{"compound": "Cu2CdSnTe3Se", "space_group": "Cm", "system": "valence-band holes", "method": "r2SCAN with spin–orbit coupling", "remark": "The undoped crystal's own electrons and holes change the coefficient by 10 μV/K or more up to 10¹⁹ per cm³ at 300 K, up to 10²⁰ at 600 K and up to 10²⁰ at 900 K, and the second set's often at heavier doping and lower temperature too. Those values, of which some even have their sign reversed, hang on the gap, and on giving electrons and holes the same relaxation time. r2SCAN usually makes a gap too narrow. HSE06 gives these bands a gap of 0.51 eV", "maximum power factor divided by relaxation time at 300 K with a Seebeck coefficient magnitude of at least 100 μV/K [×10¹⁰ W/(m K² s)]": 5.0, "maximum power factor divided by relaxation time at 600 K with a Seebeck coefficient magnitude of at least 100 μV/K [×10¹⁰ W/(m K² s)]": 19}
{"compound": "ZrRuI6", "space_group": "P31m", "method": "r2SCAN+rVV10", "root-mean-square displacement of zirconium along the c axis at 298 K [Å]": 0.114, "Zr RMS displacement ⊥ c at 298 K [Å]": 0.129, "root-mean-square displacement of ruthenium along the c axis at 298 K [Å]": 0.112, "Ru RMS displacement ⊥ c at 298 K [Å]": 0.121, "root-mean-square displacement of iodine along the c axis at 298 K [Å]": 0.129, "I RMS displacement ⊥ c at 298 K [Å]": 0.157}
{"compound": "W2SeS3", "space_group": "Pm", "system": "300 K", "method": "r2SCAN+rVV10", "median group velocity of heat-carrying phonons along the direction of lowest thermal conductivity [km s⁻¹]": 1.2, "median phonon lifetime (heat-carrying modes, minimum-κ direction) [ps]": 120}
{"compound": "GeSeS", "space_group": "P2_1/c", "system": "300 K", "method": "r2SCAN+rVV10", "κL ∥ a (within one 100 nm grain) [W m-1 K-1]": 0.84, "phonon thermal conductivity in the b direction inside one 100 nm grain [W m-1 K-1]": 1.8, "c-axis lattice thermal conductivity of a single 100 nm grain [W m-1 K-1]": 2.9}
{"compound": "BaSrAg2P2", "space_group": "P-3m1", "method": "r2SCAN+rVV10", "remark": "without LO-TO splitting", "ω_max(Γ) [cm^-1]": 237}
{"compound": "MgZn3S4", "space_group": "I-42m", "system": "valence-band holes", "method": "r2SCAN with spin–orbit coupling", "maximum PF/τ at 300 K [×10¹⁰ W/(m K² s)]": 18, "maximum PF/τ at 600 K [×10¹⁰ W/(m K² s)]": 53, "maximum PF/τ at 900 K [×10¹⁰ W/(m K² s)]": 87}
{"compound": "Sr3SnSe4", "space_group": "P4/mmm", "system": "valence-band holes", "method": "HSE06 with spin–orbit coupling", "Seebeck coefficient S at T = 900 K and doping concentration 1e+18 cm⁻³ [μV K⁻¹]": 502, "Seebeck coefficient S at T = 900 K and doping concentration 1e+19 cm⁻³ [μV K⁻¹]": 324, "Seebeck coefficient S at T = 900 K and doping concentration 1e+20 cm⁻³ [μV K⁻¹]": 136}
{"compound": "Cu3Fe4V6O24", "space_group": "P1", "method": "r2SCAN+U and HSE06", "highest polar longitudinal optical phonon frequency [cm^-1]": 1032}
{"compound": "NaMgAs", "space_group": "P4/nmm", "method": "r2SCAN meta-GGA", "frequency of the strongest IR mode [cm^-1]": 235, "intensity of the strongest infrared line [km/mol]": 417, "total intensity of the IR-active modes [km/mol]": 742, "highest polar longitudinal optical phonon frequency [cm^-1]": 320}
{"compound": "La2InGaO6", "space_group": "P2_1/c", "system": "300 K", "method": "r2SCAN meta-GGA", "κL ∥ a (within one 100 nm grain) [W m-1 K-1]": 3.1, "phonon thermal conductivity in the b direction inside one 100 nm grain [W m-1 K-1]": 2.7, "c-axis lattice thermal conductivity of a single 100 nm grain [W m-1 K-1]": 3.1}
{"compound": "BaNiN3", "space_group": "C2/m", "system": "holes", "method": "r2SCAN with spin–orbit coupling", "remark": "The undoped crystal's own electrons and holes change the coefficient by 10 μV/K or more up to 10¹⁹ per cm³ at 600 K and up to 10²⁰ at 900 K, and the second set's often at heavier doping and lower temperature too. Those values, of which some even have their sign reversed, hang on the gap, and on giving electrons and holes the same relaxation time. r2SCAN usually makes a gap too narrow. HSE06 gives these bands a gap of 1.66 eV; The holes are so heavy that they may hop rather than move in bands, which the calculation assumes", "maximum PF/τ at 300 K [×10¹⁰ W/(m K² s)]": 11, "maximum PF/τ at 600 K [×10¹⁰ W/(m K² s)]": 10, "maximum PF/τ at 900 K [×10¹⁰ W/(m K² s)]": 9.2}
{"compound": "inverse weberite ZnFeF5·2H2O", "method": "r2SCAN+U", "magnetization M [μB/atom]": 0.00}
{"compound": "AgCdGaTe3", "space_group": "Cm", "system": "at 300 K", "method": "r2SCAN+rVV10", "cubic force at classical thermal amplitudes (% of harmonic)": 23, "four-phonon scattering as a percentage of all scattering of heat-carrying phonons": 30, "percentage contribution of tunneling to thermal conductivity": 4}
{"compound": "spinel Y2ZnSe4", "system": "600 K", "method": "r2SCAN+rVV10", "median mean free path Λ of thermal energy carriers [nm]": 34, "median speed of heat-carrying phonons [km s⁻¹]": 2.1, "median lifetime of heat-carrying phonons [ps]": 15}
{"compound": "NaCl-type barium telluride", "system": "negative charge carriers (e⁻)", "method": "r2SCAN with spin–orbit coupling", "Seebeck coefficient S at T = 300 K and doping concentration 1e+18 cm⁻³ [μV K⁻¹]": -488, "Seebeck coefficient S at T = 300 K and doping concentration 1e+19 cm⁻³ [μV K⁻¹]": -293, "Seebeck coefficient S at T = 300 K and doping concentration 1e+20 cm⁻³ [μV K⁻¹]": -120, "Seebeck coefficient S at T = 300 K and doping concentration 1e+21 cm⁻³ [μV K⁻¹]": -30}
{"compound": "Cr3B7O13Br", "space_group": "F-43c", "method": "r2SCAN+U", "phonon contribution to the Helmholtz free energy (T = 50 K) [meV per atom]": 114, "phonon contribution to the Helmholtz free energy (T = 100 K) [meV per atom]": 113, "phonon contribution to the Helmholtz free energy (T = 200 K) [meV per atom]": 108, "phonon contribution to the Helmholtz free energy (T = 298 K) [meV per atom]": 99, "phonon contribution to the Helmholtz free energy (T = 600 K) [meV per atom]": 43, "phonon contribution to the Helmholtz free energy (T = 1000 K) [meV per atom]": -80}
{"compound": "Ga2Ti5N3", "space_group": "R-3m", "method": "r2SCAN meta-GGA", "(1/ρ)(dρ/dT) at 300 K [% per K]": 0.45, "resistivity ρ at T = 77 K [μΩ-cm]": 4.3, "electrical resistivity ρ at 300 K of a 8 nm wire oriented along the most favourable of the three axes [μΩ-cm]": 69, "current-weighted MFP at 300 K [nm]": 3.6, "τ_Drude (300 K) [fs]": 9.9, "electronic thermal conductivity from the Wiedemann–Franz law at 300 K [W m-1 K-1]": 13}
{"compound": "Na3Ca2BiO6", "space_group": "Fddd", "system": "at 300 K", "method": "r2SCAN meta-GGA", "lattice thermal conductivity κL in the a direction [W m-1 K-1]": 4.0, "lattice thermal conductivity κl in the b direction [W m-1 K-1]": 3.9, "phonon thermal conductivity parallel to c [W m-1 K-1]": 3.7}
{"compound": "Ca6Co(CN2)2N3", "space_group": "P2_12_12", "method": "r2SCAN meta-GGA", "mean vibrational wavenumber of the Ca sublattice [cm^-1]": 210, "mean vibrational wavenumber of the Co sublattice [cm^-1]": 209, "mean vibrational wavenumber of the C sublattice [cm^-1]": 862, "mean vibrational wavenumber of the N sublattice [cm^-1]": 484}
{"compound": "Sc4GeTe4", "space_group": "C2/m", "system": "600 K", "method": "r2SCAN+rVV10", "frequency at which the normalised accumulated lattice thermal conductivity reaches 50% [cm^-1]": 44, "frequency at which the normalised accumulated lattice thermal conductivity reaches 90% [cm^-1]": 101}
{"compound": "Ca6TiO8", "space_group": "Fm-3m", "method": "r2SCAN meta-GGA", "averaged Ca self-IFC [N/m]": 154, "averaged Ti self-IFC [N/m]": 306, "averaged O self-IFC [N/m]": 150}
{"compound": "Sn2SeS3", "space_group": "Cm", "method": "HSE06 with spin–orbit coupling", "thermopower S (undoped, T = 900 K) [μV K⁻¹]": -500}
{"compound": "Zn2P2Se6", "space_group": "R-3", "system": "at 300 K", "method": "r2SCAN+rVV10", "κL ∥ a (within one 100 nm grain) [W m-1 K-1]": 1.1, "phonon thermal conductivity in the b direction inside one 100 nm grain [W m-1 K-1]": 1.1, "c-axis lattice thermal conductivity of a single 100 nm grain [W m-1 K-1]": 0.38}
{"compound": "Ba2DyNbO6", "space_group": "Fm-3m", "method": "r2SCAN meta-GGA", "remark": "4f levels left out", "energy above the convex hull [meV per atom]": 0.0, "crystal density [g cm⁻³]": 6.86, "experiment": "density 6.89 g/cm³"}
{"compound": "TlTbS2", "space_group": "R-3m", "system": "negative charge carriers (e⁻)", "method": "HSE06 hybrid DFT", "Seebeck coefficient S at T = 900 K and doping concentration 1e+18 cm⁻³ [μV K⁻¹]": -760, "Seebeck coefficient S at T = 900 K and doping concentration 1e+19 cm⁻³ [μV K⁻¹]": -562, "Seebeck coefficient S at T = 900 K and doping concentration 1e+20 cm⁻³ [μV K⁻¹]": -366, "Seebeck coefficient S at T = 900 K and doping concentration 1e+21 cm⁻³ [μV K⁻¹]": -186}
{"compound": "MnRhTiS4", "space_group": "Cm", "method": "r2SCAN meta-GGA", "phonon contribution to the Helmholtz free energy (T = 50 K) [meV per atom]": 40, "phonon contribution to the Helmholtz free energy (T = 100 K) [meV per atom]": 38, "phonon contribution to the Helmholtz free energy (T = 200 K) [meV per atom]": 24, "phonon contribution to the Helmholtz free energy (T = 298 K) [meV per atom]": 0.0, "phonon contribution to the Helmholtz free energy (T = 600 K) [meV per atom]": -115, "phonon contribution to the Helmholtz free energy (T = 1000 K) [meV per atom]": -327}
{"compound": "BeGeAsP", "space_group": "I2_12_12_1", "system": "600 K", "method": "r2SCAN meta-GGA", "frequency at which the normalised accumulated lattice thermal conductivity reaches 50% [cm^-1]": 68, "frequency at which the normalised accumulated lattice thermal conductivity reaches 90% [cm^-1]": 111}
{"compound": "orthorhombic LaGaO3", "space_group": "Pnma", "method": "r2SCAN meta-GGA", "averaged La self-IFC [N/m]": 186, "averaged Ga self-IFC [N/m]": 275, "averaged O self-IFC [N/m]": 172}
{"compound": "Ba2Ga2O5", "space_group": "Imma", "method": "r2SCAN meta-GGA", "remark": "has imaginary modes", "high-frequency dielectric constant ε∞": 4.25, "refractive index (RI)": 2.06, "optical birefringence": 0.038, "R (below Eg)": 0.120, "electronic part of the polarisability (αel) [Å³ per formula unit]": 16.1, "highest polar longitudinal optical phonon frequency [cm^-1]": 874}
{"compound": "TaS3 (tantalum trisulfide)", "space_group": "P2_1/m", "method": "r2SCAN+rVV10", "phonon contribution to the Helmholtz free energy (T = 50 K) [meV per atom]": 45, "phonon contribution to the Helmholtz free energy (T = 100 K) [meV per atom]": 43, "phonon contribution to the Helmholtz free energy (T = 200 K) [meV per atom]": 31, "phonon contribution to the Helmholtz free energy (T = 298 K) [meV per atom]": 9, "phonon contribution to the Helmholtz free energy (T = 600 K) [meV per atom]": -97, "phonon contribution to the Helmholtz free energy (T = 1000 K) [meV per atom]": -297}
{"compound": "PdSe2", "space_group": "Pa-3", "method": "r2SCAN meta-GGA", "dν/dP of the highest-wavenumber mode [cm-1/GPa]": 1.0, "Grüneisen constant of the highest-frequency vibration": 0.38, "minimum of −∂ln ωi/∂ln V over modes with ωi ≥ 50 cm-1": -1.5, "bulk modulus of elasticity [GPa]": 92}
{"compound": "Sr2Sb2O2Se3", "space_group": "C2/m", "method": "r2SCAN with spin–orbit coupling", "remark": "The undoped crystal's own electrons and holes change the coefficient by 10 μV/K or more up to 10¹⁸ per cm³ at 900 K, and the second set's often at heavier doping and lower temperature too. Those values hang on the gap, and on giving electrons and holes the same relaxation time. r2SCAN usually makes a gap too narrow. HSE06 gives these bands a gap of 1.12 eV", "S (undoped, τ ∝ 1/DOS, 600 K) [μV K⁻¹]": 343, "S (undoped, τ ∝ 1/DOS, 900 K) [μV K⁻¹]": 271}